HSE06 predicts that Cd substituting for Ag in SrCaAgBi (F4̄3m, no. 216) (1/8 substitution) (remark: doubtful) has a cell spin magnetic moment of 1 μ_B.
rVV10 gives a neutral W vacancy (next to 6 S) in WSTe (P-6m2) (24-atom cell) (remark: doubtful: the moment doesn't fit the electron count, so bands are partly filled on this k-mesh) a cell spin magnetic moment of 1.309 μ_B and a largest local spin magnetic moment μ_spin of 0.121 μ_B.
r²SCAN+D3(BJ) predicts that a neutral Mg vacancy (site 1 of 3) in Mg₅VO₆ (C2/m, no. 12) (36-site supercell) has a cell spin magnetic moment of 7 μ_B and a largest local spin magnetic moment μ_spin of 1.994 μ_B.
PBEsol predicts that a neutral Br vacancy (site 1 of 3) in Li₃Tl₂Br₅ (C2/m, no. 12) (30-site supercell) has a cell spin magnetic moment of 1 μ_B and a largest local spin magnetic moment μ_spin of 0.061 μ_B.
r²SCAN+rVV10 predicts that a neutral Te vacancy (site 2 of 4) in Mo2VReTe8 (Imm2) (24-atom cell) (remark: doubtful: the moment doesn't fit the electron count, so bands are partly filled on this k-mesh) has a cell spin magnetic moment of 1.374 μ_B and a largest local spin magnetic moment μ_spin of 1.007 μ_B.
r²SCAN predicts that Ge substituting for Te in B8 MgTe (doped with 2.78% germanium) has a cell spin magnetic moment of 2 μ_B.
r²SCAN+D3(BJ) predicts that Cd substituting for Al in AlSBr (C2/m, no. 12) (1/12 substitution) has a cell spin magnetic moment of 1 μ_B and a largest local spin magnetic moment μ_spin of 0.476 μ_B.
PBEsol predicts that Te substituting for As (site 2 of 4) in Al₃B₃As₄Sb₂ (P3m1, no. 156) (1/12 substitution) (remark: doubtful) has a cell spin magnetic moment of 0.125 μ_B and a largest local spin magnetic moment μ_spin of 0.016 μ_B.
r²SCAN gives a neutral Sc vacancy in a sheet of ScInS₃ (20-site supercell) a cell spin magnetic moment of 1 μ_B.
BEEF-vdW gives Ni substituting for Fe in L12 Fe₃Pt (1/24 substitution) (remark: doubtful) a cell spin magnetic moment of 64.56 μ_B.
r²SCAN+rVV10 gives Co substituting for Cd in CdSnP₂ chalcopyrite (1/8 substitution) a cell spin magnetic moment of 3 μ_B and a largest local spin magnetic moment μ_spin of 2.191 μ_B.
r²SCAN+D3(BJ)-ATM predicts that As substituting for S (5-fold site) in Y₂S₃ (Pnma, no. 62) (doped with 4.17% arsenic) has a cell spin magnetic moment of 1 μ_B and a largest local spin magnetic moment μ_spin of 0.452 μ_B.
EV93 gives Se substituting for N (next to 1 C) in rutile-like CoC₄N₆ (1/24 substitution) a cell spin magnetic moment of 5.003 μ_B and a largest local spin magnetic moment μ_spin of 1.582 μ_B.
r²SCAN gives a neutral Ti vacancy in Mg₂TiO₄ (Pbam, no. 55) (28-site supercell) a cell spin magnetic moment of 4 μ_B.
vdW-DF-cx gives Se substituting for N (site 1 of 4) in Sr2TaN3 (C2/c) (1 in 12) a cell spin magnetic moment of 0.940 μ_B and a largest local spin magnetic moment μ_spin of 0.235 μ_B.
LDA predicts that Cr substituting for Mo in cubic perovskite BaMoO₃ (Pm3̄m, no. 221) (1/8 substitution) (remark: doubtful) has a cell spin magnetic moment of 3.151 μ_B.
rVV10 gives Lu substituting for Hf (8-fold site) in Hf3GeO8 (I-42m) (1 in 12) (remark: doubtful: the moment doesn't fit the electron count, so bands are partly filled on this k-mesh) a cell spin magnetic moment of 0.547 μ_B and a largest local spin magnetic moment μ_spin of 0.028 μ_B.
r²SCAN+D3(BJ) gives a neutral In vacancy (site 2 of 4) in In2SeS (P63mc) (48-atom cell) (remark: doubtful) a cell spin magnetic moment of 1 μ_B and a largest local spin magnetic moment μ_spin of 0.237 μ_B.
TM gives a neutral N vacancy (next to 1 Ge and 3 Zr) in Zr₃Ge₂SiN₈ (Imm2, no. 44) (28-site supercell) (remark: doubtful: the moment doesn't fit the electron count, so bands are partly filled on this k-mesh) a cell spin magnetic moment of 0.583 μ_B and a largest local spin magnetic moment μ_spin of 0.094 μ_B.
N12 predicts that a neutral Sb vacancy in K₂AuSb (Cmcm, no. 63) (32-site supercell) (remark: doubtful) has a cell spin magnetic moment of 0.457 μ_B and a largest local spin magnetic moment μ_spin of 0.020 μ_B.
TASK predicts that Bi substituting for Se (site 3 of 3) in Cd₅ZnS₃Se₃ (R3, no. 146) (1/12 substitution) has a cell spin magnetic moment of 1 μ_B and a largest local spin magnetic moment μ_spin of 0.233 μ_B.
LDA predicts that a neutral P vacancy (site 6 of 6) in In₃GaAl₂P₆ (Cm, no. 8) (36-site supercell) (remark: doubtful) has a cell spin magnetic moment of 0.000 μ_B and a largest local spin magnetic moment μ_spin of 0.000 μ_B.
LDA predicts that a neutral Cs vacancy in CsB₃H₈ (Cmcm, no. 63) (72-site supercell) has a cell spin magnetic moment of 0.980 μ_B and a largest local spin magnetic moment μ_spin of 0.078 μ_B.
r²SCAN+D3(BJ) gives S substituting for Cl in Rb₂LiLuCl₆ (Fm3̄m, no. 225) (1/24 substitution) a cell spin magnetic moment of 1 μ_B and a largest local spin magnetic moment μ_spin of 0.637 μ_B.